formula & symmetry & system & method & remark & result & experiment \\
\hline
Ge & - & - & optB88-vdW & doubtful & electronic density of states near the Fermi level (within about 0.2 eV) 0.013 states/eV per atom & - \\
orthorhombic MoWSi4 & Cmmm, orthorhombic & (100) surface plane, 9.0 Å film & PBEsol & - & electronic density of states near the Fermi level (within about 0.2 eV) 0.453 states/eV per atom & - \\
cubic Mn3Ge & Pm-3m, cubic & (111) surface plane, 6.2 Å film & PBEsol & - & mean nearest-neighbour (NN) spacing 2.478 Å; z_max − z_min of the slab's atomic positions 4.449 Å; closest atom–atom distance 2.460 Å & - \\
anatase HfO2 & - & V_O (q = 0) defect, 30-atom cell, Hf-rich & PBE & doubtful: it includes the strain energy of another functional's geometry & E_form 1.30 eV & - \\
monoclinic Mg2Cd2Zn3HgTe8 & Cm, monoclinic & - & PET-MAD-S 1.6 (machine-learned potential) & - & volume per atom 32.2 A^3/atom & - \\
tetragonal Cu4TiP2As2 & P4/mmm, tetragonal & - & PBE & - & electronic density of states near the Fermi level (within about 0.4 eV) 0.561 states/eV per atom & - \\
cubic SnGe & F-43m, cubic & (110) surface plane, 8.6 Å film, hydrogen-capped & PBEsol & - & theoretical direct band gap 0.771 eV & - \\
TiVCo2Si2 & Pmn21 & - & MACE-MPA-0 (machine-learned potential) & - & formation enthalpy -0.73 eV/atom & - \\
corundum-type In2O3 & - & - & r2SCAN & doubtful: it includes the strain energy of another functional's geometry & formation enthalpy -1.86 eV/atom & formation enthalpy = -925.92 kJ/mol (α, 298 K) \\
rhombohedral Ga5PAs4 & R3m, rhombohedral & (11-20) surface plane, 6.0 Å film & revTPSS & - & E_vac − E_CBM 4.89 eV & - \\
tetragonal BaSrTi2O6 & P4mm, tetragonal & V_Ti (q = 0) defect (site 1 of 2), 30-atom cell, from the pure elements & SevenNet-0+D3(BJ) (machine-learned potential) & - & E_form 14.23 eV & - \\
trigonal SnSSe & P-3m1, trigonal & I_Se defect, 1 in 8 & PBE+D3(BJ) & doubtful & ΔE_sub -0.10 eV & - \\
rhombohedral AlCu & R-3m, rhombohedral & (10-10) surface plane, 6.3 Å film & EAM (force field) & - & specific surface energy 1.39 J/m² & - \\
tetragonal GaAlN2 & P4/mmm, tetragonal & (110) surface plane, 4.1 Å film & rSCAN & doubtful: it includes the strain energy of another functional's geometry & specific surface energy 1.27 J/m² & - \\
CrB-type SrSi & - & (100) surface plane, 4.8 Å film & PBE & - & workfunction 2.77 eV & - \\
cubic LuReNiAl & F-43m, cubic & Lu_Re (q = 0) defect, 32-atom cell, from the pure elements & PBE & doubtful: it includes the strain energy of another functional's geometry & E_form 0.02 eV & - \\
monoclinic Pb2Sn4Se3Te3 & P2/m, monoclinic & Se_Pb (q = 0) defect (next to 4 Se and 2 Te), 24-atom cell, from the pure elements & MACE-MPA-0 (machine-learned potential) & - & E_form 1.62 eV & - \\
B20 CrSi & - & V_Cr (q = 0) defect, 32-atom cell & r2SCAN & - & electronic density of states near the Fermi level (within about 0.4 eV) 0.838 states/eV per atom & - \\
Ru2NiCu & R-3m & - & PBE & - & lowest ω_opt(Γ) (< 0 if imaginary) 80.37 1/cm & - \\
tetragonal YScPb & I4/mmm, tetragonal & (100) surface plane, 4.5 Å film & rev-vdW-DF2 & doubtful: it includes the strain energy of another functional's geometry & specific surface energy 1.21 J/m² & - \\
bulk Janus 3R-MoSSe & - & - & LDA & - & theoretical direct band gap 1.673 eV & - \\
orthorhombic TaNb3AsP3 & Pmm2, orthorhombic & V_Nb (q = 0) defect (next to 4 As and 2 P), 32-atom cell, from the pure elements & r2SCAN+SOC & doubtful: it includes the strain energy of another functional's geometry & E_form 3.95 eV & - \\
hexagonal LiO & - & N_O defect, 1 in 16 & PBEsol & - & M_tot per cell 1 μB; maximum site-projected spin moment 0.232 μB & - \\
Ti2CN & R-3m & (11-20) surface, 9.1 Å film & MACE-MPA-0 (machine-learned potential) & - & specific surface energy 3.14 J/m² & - \\